Simulation summary

## Cu1 F4 Sr1 (I4/mcm)
r²SCAN+U results
density: 4.45 g/cm³
ΔE vs. competing phases: -9 meV atom⁻¹

## Cs3Rb(O2)4 (I-42m)
r²SCAN results
density: 3.48 g/cm³
ΔE vs. competing phases: 51 meV atom⁻¹
atomization energy per atom: 3.03 eV atom⁻¹

## Al1 Sr2 Zn1 (R3m)
r²SCAN results
density: 3.08 g/cm³
ΔE vs. competing phases: 13 meV atom⁻¹
atomization energy per atom: 2.38 eV atom⁻¹
Fermi-level density of states: 0.98 per eV per atom

## In1 Sb2 Te4 (R-3m)
r²SCAN+rVV10 results
density: 6.49 g/cm³
ΔE vs. competing phases: 37 meV atom⁻¹
atomization energy per atom: 2.80 eV atom⁻¹
Fermi-level density of states: 0.45 per eV per atom